r²SCAN ΔSCF run on C (Fd-3m), Al on C's site next to Mg on C's site, charge -1, atom: Mg with 9 C at 1.82 to 2.10 Å and 1 Al at 2.19 Å, part of the defect (remark: such values missed their lab check, which had only other elements; one k-point can split like atoms by about 0.3 eV; the frozen core may make Mg's shifts 10 to 20% too large) finished: Mg 2p core-level shift with respect to Mg_C in the -2 charge state = 3.71 eV, initial-state term of ΔEB(Mg 2p) (reference: Mg on the C site, defect charge -2) = 3.63 eV, final-state contribution to the Mg 2p core-level shift relative to Mg on the C site in charge state -2 = 0.08 eV
r²SCAN ΔSCF run on bixbyite In2O3 (Ia-3), Mg on In's site next to Zn on In's site, charge 0, on the In site with 6 O at 2.13 to 2.23 Å, atom: Mg with 6 O at 2.04 to 2.12 Å, part of the defect (remark: such values missed their lab check, which had only other elements; the frozen core may make Mg's shifts 10 to 20% too large) finished: Mg 2p core-level shift with respect to Mg_In in the -1 charge state = 0.38 eV, initial-state term of ΔEB(Mg 2p) (reference: Mg on the In site, defect charge -1) = 0.38 eV, final-state contribution to the Mg 2p core-level shift relative to Mg on the In site in charge state -1 = 0.00 eV
PBEsol ΔSCF on r²SCAN geometries run on zinc-blende InP, magnesium substitutional on indium complexed with the hydrogen interstitial (Mg_In–H_i), charge 0, atom: Mg with 1 H at 2.06 Å and 3 P at 2.44 to 2.45 Å, part of the defect (remark: such values missed their lab check, which had only other elements; one k-point can split like atoms by about 0.3 eV; the frozen core may make Mg's shifts 10 to 20% too large) finished: Mg 2p core-level shift with respect to Mg_In in the -1 charge state = 0.77 eV
HSE06 ΔSCF on r²SCAN geometries run on monoclinic ZrO2, magnesium substitutional on zirconium complexed with a magnesium substitutional on zirconium (MgZr–MgZr), charge -2, atom: Mg with 7 O at 2.03 to 2.34 Å, part of the defect (remark: such values missed their lab check, which had only other elements; the frozen core may make Mg's shifts 10 to 20% too large) finished: Mg 2p core-level shift with respect to Mg_Zr in the -2 charge state = 0.22 eV
HSE06 ΔSCF on r²SCAN geometries run on wurtzite GaN (P6_3mc, #186), fluorine substitutional on nitrogen complexed with a magnesium substitutional on gallium (FN–MgGa), charge -1, atom: Mg with 1 F at 1.91 Å and 3 N at 2.00 to 2.02 Å, part of the defect (remark: such values missed their lab check, which had only other elements; the frozen core may make Mg's shifts 10 to 20% too large) finished: Mg 2p core-level shift with respect to Mg_Ga in the -1 charge state = 0.65 eV
HSE06 ΔSCF on r²SCAN geometries run on rhombohedral LaAlO3 (R-3c), Mg on Al's site next to Sr on La's site, charge 0, atom: Mg with 6 O at 1.96 to 2.19 Å, part of the defect (remark: such values missed their lab check, which had only other elements; the frozen core may make Mg's shifts 10 to 20% too large) finished: Mg 2p core-level shift with respect to Mg_Al in the -1 charge state = 0.53 eV
r²SCAN ΔSCF run on α-quartz SiO2, magnesium substitutional on silicon complexed with a zirconium substitutional on silicon (MgSi–ZrSi), charge -2, atom: Mg with 4 O at 1.87 to 1.92 Å, part of the defect (remark: such values missed their lab check, which had only other elements; the frozen core may make Mg's shifts 10 to 20% too large) finished: Mg 2p core-level shift with respect to Mg_Si in the -2 charge state = 0.15 eV, initial-state term of ΔEB(Mg 2p) (reference: Mg on the Si site, defect charge -2) = 0.28 eV, final-state contribution to the Mg 2p core-level shift relative to Mg on the Si site in charge state -2 = -0.13 eV
HSE06 ΔSCF on r²SCAN geometries run on 4H-SiC (P63mc), Mg on Si's site next to interstitial F, 4H polytype, charge -1, on the Si site with 4 C at 1.88 to 1.89 Å, atom: Mg with 1 F at 1.77 Å, 4 C at 2.02 to 2.32 Å and 3 Si at 2.57 to 2.59 Å, part of the defect (remark: such values missed their lab check, which had only other elements; the frozen core may make Mg's shifts 10 to 20% too large) finished: Mg 2p core-level shift with respect to Mg_Si in the -2 charge state = 0.94 eV
r²SCAN ΔSCF run on wurtzite AlN, magnesium substitutional on aluminum complexed with a sulfur substitutional on nitrogen (MgAl–SN), charge 0, atom: Mg with 4 N at 1.99 to 2.54 Å and 1 S at 2.34 Å, part of the defect (remark: such values missed their lab check, which had only other elements; the frozen core may make Mg's shifts 10 to 20% too large) finished: Mg 2p core-level shift with respect to Mg_Al in the -1 charge state = 0.60 eV, initial-state term of ΔEB(Mg 2p) (reference: Mg on the Al site, defect charge -1) = 0.70 eV, final-state contribution to the Mg 2p core-level shift relative to Mg on the Al site in charge state -1 = -0.10 eV
PBEsol ΔSCF on r²SCAN geometries run on MgO (Fm-3m, #225), lithium substitutional on magnesium (LiMg), charge -1, atom: Mg with 6 O at 2.04 to 2.11 Å, 4.2 Å from the defect (remark: such values missed their lab check, which had only other elements; the frozen core may make Mg's shifts 10 to 20% too large) finished: ΔBE(Mg 2p) vs. defect-free bulk = -0.45 eV